DFT results

Mg5Cu4Ge (P321) | r2SCAN | heat of formation: -0.13 eV atom⁻¹
HfInO₁₂Rb₄SbZr₂ (P3m1) | r2SCAN | heat of formation: -2.60 eV atom⁻¹
GaLaO₆Te (P-31c) | r2SCAN | heat of formation: -2.24 eV atom⁻¹
F₄MnNi (P2₁/c) | r2SCAN+U | heat of formation: -2.61 eV atom⁻¹
Ga₄O₅ (P-1), no spin | r2SCAN | heat of formation: -1.82 eV atom⁻¹
NaNb8C6As4 (Pm) | r2SCAN | heat of formation: -0.57 eV atom⁻¹
Sc2Mg3Sn3 (P63/mcm) | r2SCAN | heat of formation: -0.43 eV atom⁻¹
Rb2LiVO4 (F-43m) | r2SCAN+U | heat of formation: -2.29 eV atom⁻¹
Cd₃HgTe₄ (P-43m) | r2SCAN+rVV10 | heat of formation: -0.42 eV atom⁻¹
Ge₂Rh₂Zn (P-3m1) | r2SCAN | heat of formation: -0.39 eV atom⁻¹
TbCu2Al (Fm-3m) | PBEsol | heat of formation: -0.35 eV atom⁻¹
AsCsGeIrRu (Imm2) | r2SCAN | heat of formation: -0.39 eV atom⁻¹